First-principles data

With r2SCAN, we obtain for a monoclinic Ca4PdIn(1 1 0) slab [C2/c, #15] (d_slab = 14.5 Å) a surface energy σ of 0.6 J m⁻².